MoReSe5TeV (space group Cm, No. 8), sheared by +5.4% between the [010] and [100] axes by optPBE-vdW (remark: doubtful: the k-points may have missed a band edge, or a crossing of bands) => computed VBM–CBM gap 0.72 eV
AuF6NiRb2 (space group Fm-3m, No. 225), fixed Rb2AgNiF6 cell by GGA-PBEsol => computed VBM–CBM gap 0.00 eV
Al4AsBi6In3 (space group R3m, No. 160), -0.8% [0001] uniaxial strain by HSE06 hybrid DFT => computed VBM–CBM gap 0.00 eV
Co3Fe8MnPt4 (space group P4mm, No. 99) by HSE06 hybrid DFT => computed VBM–CBM gap 0.00 eV